Calculated properties

r2SCAN+rVV10 run on clean (111) surface of copper, reaction Hf(MeCp)2Me(OMe) → Hf(MeCp)2(OMe)* + Me* (Hf(MeCp)2Me(OMe) = methoxo(methyl)bis(methylcyclopentadienyl)hafnium) at a full inhibitor layer of butanethiol (bound by BuSH → C4H9S* + ½ H2; 6.1 per nm²), less one molecule per cell,, 1.48 nm² supercell (remark: a surface atom is drawn up, over an unknown barrier; an unconfirmed saddle) finished: Bader charge of the reacting Cu atom at the transition state = 0.20 e, Bader charge of the reacting Hf atom at the transition state = 2.16 e, Bader charge of the reacting C atom at the transition state = -0.39 e